DFT results

When a Si atom (in SiH3; bonded to 3 H, and to Si of the surface) of reacted Si2H6 (split into SiH3 (on Si) and H4OSi (with OH from the slab, with no bond to the surface)) on dimer-reconstructed Si0.5Ge0.5(100) bearing OH on Si and H on Ge in all dimers, in an alternating left-right pattern along the row (coverage 0.82 per nm²) is calculated with r²SCAN+rVV10 (remark: one random arrangement of the alloy; other products may be lower), the d_Si-H is 1.49 Å, the Si–Si_surf bond length is 2.33 Å and the height along the surface normal, measured from the adsorbate-free slab's topmost heavy atom is 0.6 Å.
We ran harmonic transition-state theory on RPBE//rev-vdW-DF2 on the reaction Ru(dmpd)2* → Ru(dmpd)* + dmpd* on Ru(0001) precovered with 7.5 NH per nm² (1.59 nm² cell, dmpd: 2,4-dimethylpentadienyl) (remark: the layer has a lower arrangement that the search missed; the saddle has no imaginary mode on a rigid slab; the saddle is mainly another motion than the bond's breaking; may be too fast, as any rise to the separated fragments isn't counted; the reactant is unbound in this method, so this means little) and found that its log10 of the forward rate coefficient in s⁻¹ at 200 °C is -20.2, its log10 of the forward rate coefficient in s⁻¹ at 300 °C is -14.6 and its log10 of the forward rate coefficient in s⁻¹ at 400 °C is -10.7.
When a single F adatom on bare NiAl(110) is calculated with transition-state theory on RPBE with r²SCAN+rVV10's prefactor (remark: the same calculation in r2SCAN+rVV10 missed its lab check on barriers), the single-path hopping rate in the second most favorable direction at 25 °C is 2e-07 s⁻¹, the single-path hopping rate in the second most favorable direction at 100 °C is 0.0013 s⁻¹, the single-path hopping rate in the second most favorable direction at 250 °C is 30 s⁻¹ and the single-path hopping rate in the second most favorable direction at 400 °C is 7800 s⁻¹.
We ran HSE06 on N_O with added H near the a-HfO2/a-InGa3Zn2O8 interface (0.6 Å into the amorphous InGa3Zn2O8 from interface 1) (remark: one site in one model; the passivant doesn't stay bonded at the defect; this method missed its lab check) and found that its isotropic hyperfine coupling constant A_iso of the 14N nucleus with the most spin density, charge state +5 is 47.9 MHz.
When the reaction Hf(NH)F3* + H* → Hf(NH)F2* + HF* on Hf/N-terminated HfN(100) is calculated with RPBE//rev-vdW-DF2 (remark: freeing the products takes more than this barrier; a much lower path may exist; no saddle, and the path may rise further; a reactant or product has no intact minimum), the energy of the highest point on the proposed path relative to the reactants adsorbed separately is 2.82 eV.
When the aqueous oxidation of the Si-Si bond of Si(OH)3-SiH2PH2 (a cluster model of phosphorus-doped silicon) by H2O2 (3 further explicit waters, etchant at 1 mol/L, multistep oxidation) is calculated with ωB97M-V/C-PCM//B3LYP-D4 (remark: this method missed its lab check; the change with temperature is unreliable), the base-10 logarithm of the per-bond Eyring rate in s⁻¹ at 80 °C and an etchant concentration of 1 mol L⁻¹ is -3.4.
We ran r²SCAN molecular dynamics on a PKA on the Ga sublattice of InGaAs2 (CuAu-ordered zinc blende structure, bonded to 4 As, 144-atom cell at 0 K, kicked about 3° off [111], 5° from pointing at a bonded neighbour, on a line that passes 0.2 Å from the As atom 2.5 Å ahead, one trajectory after a recoil of 13.1 eV) and found that its displacement of the primary knock-on atom from its lattice site at 57.5 fs is 0.79 Å, its displacement of the primary knock-on atom from its lattice site at 87.9 fs is 0.55 Å, its displacement of the primary knock-on atom from its lattice site at 131 fs is 0.36 Å, its displacement of the primary knock-on atom from its lattice site at 196.89 fs is 0.57 Å, its displacement of the primary knock-on atom from its lattice site at 294.39 fs is 0.74 Å and its displacement of the primary knock-on atom from its lattice site at 436.89 fs is 0.26 Å.
We ran r²SCAN+rVV10 on the band of the umbrella of SiH3 bonded to C (mixed with the antisymmetric deformation of SiH3 bonded to C; one mode per cell) at the reacting site after the step SiH4(g) → SiH3* + H* (at the two atoms of one dimer (bare Si and bare C)) on clean, 2×1-reconstructed (001) face of silicon (2.4 nm² cell) (remark: not checked against measurements; the structure has an imaginary mode, so may not be a minimum; the product may have lower forms) and found that its surface-normal component of the infrared intensity per cell is 25 km/mol.